First-principles data

Compound & Space group & Theory & States at the Fermi level [per eV per atom] \\
\hline
Ag3RuF8 & C222 & r2SCAN meta-GGA & 0.14 \\
AlZnZr$_{6}$ & #123 & r2SCAN meta-GGA & 0.88 \\
Al$_{2}$GaMg & #123 & r2SCAN meta-GGA & 0.31 \\
In6GaBi2 & Amm2 & r2SCAN+rVV10 & 0.45 \\